- MgNZr3 (Pm-3m): hybrid DFT (HSE06) density of states within about 0.4 eV of the Fermi level 0.428 states/eV per atom